DFT results

Within DFT (r2SCAN), Ir(Al) in alpha2-Ti3Al (substituted fraction x = 1/6) is found to have a cell length a of 5.712 Å, a lattice parameter c of 4.651 Å, a mean distance between the dopant and its 12 nearest neighbours of 2.833 Å and an atomic volume change ΔΩ/Ω0 of -0.817 %.
Within DFT (r2SCAN), In2Ga3Al3N8 (space group Cm, monoclinic) is found to have a cell length a of 21.75 Å, a unit-cell parameter b of 3.232 Å and a lattice parameter c of 5.648 Å.
Within DFT (r2SCAN), PdAu4In (space group P-1, triclinic) is found to have a cell length a of 4.152 Å, a unit-cell parameter b of 5.147 Å, a lattice parameter c of 5.770 Å, a crystal density of 15.88 g/cc, an average nearest-neighbour interatomic distance of 2.853 Å and an average bond length from In to its 12 closest atoms of 2.925 Å.
Within r2SCAN+rVV10, WMo3S6Te2 (space group P-6m2, hexagonal) is found to have a cell length a of 3.254 Å and a lattice parameter c of 25.85 Å.
Within DFT (r2SCAN), Au(Li) in LiPd2 (space group Fd-3m, cubic) (substituted fraction x = 1/8) is found to have a cell length a of 7.338 Å, a mean distance between the dopant and its 16 nearest neighbours of 3.057 Å and an atomic volume change ΔΩ/Ω0 of -0.124 %.
Ti2TaNbC4 (space group Pmmm, orthorhombic) was studied in DFT (r2SCAN), where its cell length a equals 3.118 Å, its unit-cell parameter b equals 4.399 Å and its lattice parameter c equals 6.239 Å.
Within DFT (r2SCAN), Zn(Al) in WFe4Al (space group F-43m, cubic) (substituted fraction x = 1/4) is found to have a cell length a of 6.710 Å, a mean distance between the dopant and its 16 nearest neighbours of 2.808 Å and an atomic volume change ΔΩ/Ω0 of -0.229 %.
Within DFT (r2SCAN), FeGe3 (space group P-1, triclinic) is found to have a cell length a of 4.619 Å, a unit-cell parameter b of 4.678 Å and a lattice parameter c of 6.359 Å.
Nb(Ta) in M'-type GdTaO4 (substituted fraction x = 1/4) was studied in DFT-PBEsol, where its cell length a equals 5.146 Å, its unit-cell parameter b equals 5.469 Å, its lattice parameter c equals 5.330 Å, its mean distance between the dopant and its 6 nearest neighbours equals 2.022 Å and its atomic volume change ΔΩ/Ω0 equals -0.125 %.
Si(Sn) in MgSnF6 (space group R-3, rhombohedral) (substituted fraction x = 1/4) was studied in hybrid DFT (HSE06), where its cell length a equals 5.349 Å, its lattice parameter c equals 13.41 Å, its mean distance between the dopant and its 6 nearest neighbours equals 1.705 Å and its atomic volume change ΔΩ/Ω0 equals -5.013 %.
A (001) film of BaSnCuSe3 (about 9 Å thick (on the ordered crystal's own axes)) was studied in DFT-PBEsol, where its cell length a equals 4.133 Å, its unit-cell parameter b equals 8.808 Å, its average nearest-neighbour interatomic distance equals 2.663 Å and its thickness excluding van der Waals radii equals 6.197 Å.
Ga(Cu) in Cu2HgSnTe4 (space group I-42m, tetragonal) (substituted fraction x = 1/10) was studied in DFT (r2SCAN), where its cell length a equals 6.276 Å, its lattice parameter c equals 12.55 Å, its mean distance between the dopant and its 4 nearest neighbours equals 2.677 Å and its atomic volume change ΔΩ/Ω0 equals 2.064 %.
Sn(In) (next to 2 As and 2 P) in In2Ga5P6As (space group P1, triclinic) (substituted fraction x = 1/4) was studied in DFT (r2SCAN), where its cell length a equals 3.964 Å, its unit-cell parameter b equals 8.922 Å, its lattice parameter c equals 9.789 Å, its mean distance between the dopant and its 4 nearest neighbours equals 2.592 Å and its atomic volume change ΔΩ/Ω0 equals 1.061 %.
Within DFT (r2SCAN), Ir(Ta) in rhombohedral double perovskite Ba2BiTaO6 (substituted fraction x = 1/4) is found to have a cell length a of 6.077 Å, a lattice parameter c of 14.67 Å, a mean distance between the dopant and its 6 nearest neighbours of 1.986 Å and an atomic volume change ΔΩ/Ω0 of -0.850 %.
Ba2MgPtO6 (space group Fm-3m, cubic) was studied in DFT (r2SCAN), where its cell length a equals 8.086 Å.
Ni(Cu) in BaCuSi2P3 (space group P2_1/m, monoclinic) (substituted fraction x = 1/6) was studied in DFT (r2SCAN), where its cell length a equals 4.513 Å, its unit-cell parameter b equals 10.20 Å, its lattice parameter c equals 6.943 Å and its atomic volume change ΔΩ/Ω0 equals -1.277 %.